First-principles data

alpha-Al2O3, Cl-for-O substitution adjacent to an Y-for-Al substitution, charge 0, spin 1/2, about C1 symmetry, nucleus: Al with 6 O at 1.83 to 2.02 Å, 2.89 Å from the atom with the most spin / PBEsol on HSE06 geometries (remark: this charge is never the stable one; the sign means little, as η is near 1) / aluminum-27 nuclear quadrupole coupling eQV_zz/h -3.45 MHz